Task: estimate the r2SCAN result for H5K3Mn (I4/mcm, #140).
Answer: antiferromagnetic-to-paramagnetic transition temperature 50 K, mean-field estimate of the ordering temperature 86 K, Weiss constant θ -92 K, magnon band width 8.9 meV, maximum magnon propagation speed 5.0 km/s and slowest magnon speed 1.4 km/s